Computed values

We ran HSE06 hybrid DFT on neutral interstitial O in La₃Ru₂Zn₉ [C2/m] (28-atom cell, from the pure elements) (remark: doubtful: it includes the strain energy of another functional's geometry) and found that its E_form is -3.52 eV.
We ran PET-OMat-S (machine-learned potential) on a neutral Au vacancy in AsAuSe₂Y₄ [P2/m] (32-atom cell, from the pure elements) and found that its E_form is 1.75 eV.
We ran MACE-MPA-0 (machine-learned potential) on a neutral Pt antisite on the Ga site (site 3 of 3) in CuGa₄Pt₃Y₂ [P4̄m2] (30-atom cell, from the pure elements) and found that its E_form is 0.42 eV.
When a neutral Zn vacancy in SrZn2Al6 [P4/mmm] (36-atom cell, from the pure elements) is calculated with r2SCAN meta-GGA, the E_form is 0.79 eV.
When a neutral Mn vacancy in a sheet of Br₆CdMn₂ (36-atom cell, from the pure elements) is calculated with DFT (PBEsol), the E_form is 1.87 eV.
We ran r2SCAN meta-GGA on a neutral Ta antisite on the Cu site in CuIr₂Ta [P4/mmm] (32-atom cell, from the pure elements) and found that its E_form is -0.02 eV.
We ran BEEF-vdW on a neutral Co vacancy in V6RhCo [Pm-3] (32-atom cell, from the pure elements) (remark: doubtful: it includes the strain energy of another functional's geometry) and found that its E_form is 3.65 eV.
When a neutral Sn antisite on the Ge site (site 1 of 2) in Ge₅SnY₈ [I4̄] (28-atom cell, from the pure elements) is calculated with DFT (PBEsol), the E_form is 0.40 eV.
We ran SevenNet-l3i5 (machine-learned potential) on a neutral Fe antisite on the Ni site (next to 4 Co, 4 Ni and 4 Pd) in Co₂FeNi₄Pd [P4̄m2] (32-atom cell, from the pure elements) and found that its E_form is -0.17 eV.
We ran r2SCAN+SOC on a neutral Au vacancy (next to 8 Au and 4 Cu) in Au5Ag2Cu [C2/m] (32-atom cell, from the pure elements) (remark: doubtful: it includes the strain energy of another functional's geometry) and found that its E_form is 0.61 eV.
We ran r2SCAN+rVV10 on a neutral O vacancy (site 3 of 6) in HfO₆Ti₂ [P1] (36-atom cell, from the pure elements) and found that its E_form is 5.19 eV.
We ran PET-OMAD-S (machine-learned potential) on a neutral Si vacancy (5-fold site) in AlCa₂Rh₄Si₃ [P4̄m2] (40-atom cell, from the pure elements) and found that its E_form is 3.41 eV.
When neutral interstitial H in AsIn [P4₂/mnm] (32-atom cell, In-rich) is calculated with SOGGA (remark: doubtful), the E_form is 0.90 eV.
When a neutral P antisite on the In site (next to 4 As) in Al₅As₅In₂P₂ [Cm] (42-atom cell, from the pure elements) is calculated with SCAN+rVV10 (remark: doubtful: it includes the strain energy of another functional's geometry), the E_form is 2.24 eV.
We ran r2SCAN+SOC on a neutral Ge antisite on the Pt site (site 3 of 3) in Ge₃NiPt₅ [Cm] (27-atom cell, from the pure elements) (remark: doubtful: it includes the strain energy of another functional's geometry) and found that its E_form is 1.93 eV.
We ran DFT (PBEsol) on a neutral F vacancy in F₆K₂Ni [Fm3̄m] (36-atom cell, from the pure elements) and found that its E_form is 2.25 eV.